First-principles data

formula  symmetry  theory  remark  ΔE_mix vs. I4/mmm Cs₂SeF₂Cl₄ and I4/mmm Cs₂SeF₂Br₄ [meV per atom]
Cs2SeF2Br3Cl  Fmm2  HSE06  doubtful: it includes the strain energy of another functional's geometry  2.088
Cs₂SeF₂BrCl₃  Fmm2  PET-MAD-S 1.6 (machine-learned potential)  doubtful: the cell and its end members may not have kept one structure  1.234